harmonic transition-state theory on r2SCAN+rVV10//rev-vdW-DF2 predicts that *Zr(CH₃)Cl₃ + *H → *ZrCl₃ + *CH₄ on ZrAl₃(110) (D0₂₃, Al-terminated) (remark: the same calculation in rev-vdW-DF2 missed its lab check on barriers) has a base-10 logarithm of the per-site forward rate constant in s⁻¹ at 200 °C and unit coverages of 2.5, a base-10 logarithm of the per-site forward rate constant in s⁻¹ at 300 °C and unit coverages of 4.4, a base-10 logarithm of the per-site forward rate constant in s⁻¹ at 400 °C and unit coverages of 5.8 and a log10(k_rev/s⁻¹) at 300 °C, per site at unit coverages of 6.1.